Formula, System, Method, Remark, Result
reaction H2* → 2 H* on Ru(0001) precovered with 1.3 dmpd per nm², "1.59 nm² cell, dmpd: 2,4-dimethylpentadienyl", RPBE//rev-vdW-DF2, not checked against measurements, reaction energy with each species adsorbed separately -0.53 eV
clean (110) facet of Mo, "reaction MoCl5 → MoCl4* + Cl* at a full inhibitor layer of 2,2,6,6-tetramethyl-3,5-heptanedione (enol) (bound by Hthd → C11H19O2* + ½ H2; 1.3 per nm²), lateral cell area: 1.54 nm²", rev-vdW-DF2//r2SCAN+rVV10, not checked against measurements; other bonds change too, "reaction energy with the products still adsorbed, referenced to the separated reactants -6.67 eV"